First-principles data

Mg₄Te₃S in P-43m
functional: r2SCAN+rVV10
lattice thermal conductivity along a at 300 K by the Boltzmann equation in r2SCAN: 9.62 W/(m K)
lattice thermal conductivity along b at 300 K by the Boltzmann equation in r2SCAN: 9.62 W/(m K)
lattice thermal conductivity along c at 300 K by the Boltzmann equation in r2SCAN: 9.62 W/(m K)
free path beyond which half of the heat is carried at 300 K by the Boltzmann equation in r2SCAN: 112.0 nm
mean lattice thermal conductivity with one isotope of each element at 300 K by the Boltzmann equation in r2SCAN: 10.21 W/(m K)
share of the heat-carrying phonons' scattering that is by four-phonon collisions at 300 K by the Boltzmann equation in r2SCAN: 19.2 %

lithium metaborate in I-42d
functional: r2SCAN+rVV10
lattice thermal conductivity along a at 300 K by the Boltzmann equation in r2SCAN: 36.10 W/(m K)
lattice thermal conductivity along b at 300 K by the Boltzmann equation in r2SCAN: 36.10 W/(m K)
lattice thermal conductivity along c at 300 K by the Boltzmann equation in r2SCAN: 39.54 W/(m K)
free path beyond which half of the heat is carried at 300 K by the Boltzmann equation in r2SCAN: 74.8 nm
mean lattice thermal conductivity with one isotope of each element at 300 K by the Boltzmann equation in r2SCAN: 38.53 W/(m K)
share of the heat-carrying phonons' scattering that is by four-phonon collisions at 300 K by the Boltzmann equation in r2SCAN: 4.0 %

zinc beryllium selenide ZnBe₃Se₄ in R3m
functional: r²SCAN
lattice thermal conductivity along a at 300 K by the Boltzmann equation in r2SCAN: 31.85 W/(m K)
lattice thermal conductivity along b at 300 K by the Boltzmann equation in r2SCAN: 31.85 W/(m K)
lattice thermal conductivity along c at 300 K by the Boltzmann equation in r2SCAN: 18.28 W/(m K)
free path beyond which half of the heat is carried at 300 K by the Boltzmann equation in r2SCAN: 100.0 nm
mean lattice thermal conductivity with one isotope of each element at 300 K by the Boltzmann equation in r2SCAN: 32.24 W/(m K)
share of the heat-carrying phonons' scattering that is by four-phonon collisions at 300 K by the Boltzmann equation in r2SCAN: 8.5 %

B-type dysprosium sesquioxide
functional: r²SCAN
lattice thermal conductivity along a at 300 K by the Boltzmann equation in r2SCAN: 3.69 W/(m K)
lattice thermal conductivity along b at 300 K by the Boltzmann equation in r2SCAN: 4.57 W/(m K)
lattice thermal conductivity along c at 300 K by the Boltzmann equation in r2SCAN: 3.43 W/(m K)
free path beyond which half of the heat is carried at 300 K by the Boltzmann equation in r2SCAN: 27.9 nm
mean lattice thermal conductivity with one isotope of each element at 300 K by the Boltzmann equation in r2SCAN: 3.91 W/(m K)
share of the heat-carrying phonons' scattering that is by four-phonon collisions at 300 K by the Boltzmann equation in r2SCAN: 10.8 %

CdBeSe2 in Pna21
functional: r2SCAN+rVV10
lattice thermal conductivity along a at 300 K by the Boltzmann equation in r2SCAN: 6.00 W/(m K)
lattice thermal conductivity along b at 300 K by the Boltzmann equation in r2SCAN: 7.11 W/(m K)
lattice thermal conductivity along c at 300 K by the Boltzmann equation in r2SCAN: 6.53 W/(m K)
free path beyond which half of the heat is carried at 300 K by the Boltzmann equation in r2SCAN: 246.0 nm
mean lattice thermal conductivity with one isotope of each element at 300 K by the Boltzmann equation in r2SCAN: 6.70 W/(m K)
share of the heat-carrying phonons' scattering that is by four-phonon collisions at 300 K by the Boltzmann equation in r2SCAN: 10.8 %

cadmium zinc sulfide Cd₃ZnS₄ in P-43m
functional: r²SCAN
lattice thermal conductivity along a at 300 K by the Boltzmann equation in r2SCAN: 10.59 W/(m K)
lattice thermal conductivity along b at 300 K by the Boltzmann equation in r2SCAN: 10.59 W/(m K)
lattice thermal conductivity along c at 300 K by the Boltzmann equation in r2SCAN: 10.59 W/(m K)
free path beyond which half of the heat is carried at 300 K by the Boltzmann equation in r2SCAN: 140.3 nm
mean lattice thermal conductivity with one isotope of each element at 300 K by the Boltzmann equation in r2SCAN: 11.10 W/(m K)
share of the heat-carrying phonons' scattering that is by four-phonon collisions in r2SCAN at 300 K: 27.8 %

dilithium oxide in Fm-3m
functional: r²SCAN
lattice thermal conductivity along a at 300 K by the Boltzmann equation in r2SCAN: 22.40 W/(m K)
lattice thermal conductivity along b at 300 K by the Boltzmann equation in r2SCAN: 22.40 W/(m K)
lattice thermal conductivity along c at 300 K by the Boltzmann equation in r2SCAN: 22.40 W/(m K)
free path beyond which half of the heat is carried at 300 K by the Boltzmann equation in r2SCAN: 11.4 nm
mean lattice thermal conductivity with one isotope of each element at 300 K by the Boltzmann equation in r2SCAN: 23.21 W/(m K)
share of the heat-carrying phonons' scattering that is by four-phonon collisions at 300 K by the Boltzmann equation in r2SCAN: 10.6 %

pentavanadium octasulfide in C2/m
functional: r²SCAN
remark: without scattering by spins
lattice thermal conductivity along a at 300 K by the Boltzmann equation in r2SCAN: 5.09 W/(m K)
lattice thermal conductivity along b at 300 K by the Boltzmann equation in r2SCAN: 7.12 W/(m K)
lattice thermal conductivity along c at 300 K by the Boltzmann equation in r2SCAN: 6.03 W/(m K)
mean lattice thermal conductivity with one isotope of each element at 300 K by the Boltzmann equation in r2SCAN: 6.65 W/(m K)
lattice thermal conductivity in its best direction at 300 K by the Boltzmann equation in r2SCAN: 7.72 W/(m K)